DFT results

YScSi$_2$O$_7$ [C2/c], C2 order with 33% unlike pairs / r2SCAN meta-GGA (remark: doubtful: it includes the strain energy of another functional's geometry) / energy per atom referenced to the C2-ordered phase with 100% unlike pairs 19.93 meV/atom
ZrGe$_2$SiO$_8$ [C2], C2 order with 50% unlike pairs / HSE06 hybrid DFT (remark: doubtful: it includes the strain energy of another functional's geometry) / energy per atom referenced to the C2-ordered phase with 100% unlike pairs -4.863 meV/atom
ZnCdV2O7 [C2/m], C2 order with 67% unlike pairs / r2SCAN meta-GGA (remark: doubtful: it includes the strain energy of another functional's geometry) / energy per atom referenced to the C2-ordered phase with 100% unlike pairs -2.594 meV/atom